First-principles data

r²SCAN+rVV10 run on CaAs4 (P41212) finished: calculated direct gap E_g^dir = 1.29 eV
r2SCAN run on CaSnRuO₆ (P3̄1c, no. 163), Mössbauer signal from 99Ru nuclei finished: isomer shift (IS) at the Ru site relative to Ru metal = 0.30 mm/s, Mössbauer quadrupole coupling of ruthenium = 0.29 mm/s, principal EFG component V_zz at the Ru site = 3.73 ×10²¹ V/m², asymmetry parameter of the electric field gradient at Ru = 0.00
r2SCAN run on Sc2TiNiIr2Al3 (Amm2) finished: V/N = 16 Å³/atom
r²SCAN shifted to the HSE06 gap run on RbSbSeO₆ (P312, no. 149) finished: refractive index at 589 nm (E ⊥ c) = 1.79, index of refraction along c at a wavelength of 589 nm = 1.71